According to MS2, Hf3Ti3Si4 (Amm2) has a density of states N(E) averaged over approximately EF ± 0.4 eV of 0.693 states/eV per atom. According to optB88-vdW, ordered Ag8Si0.5Ge0.5 (C2/m) (remark: doubtful) has a density of states N(E) averaged over approximately EF ± 0.4 eV of 0.264 states/eV per atom.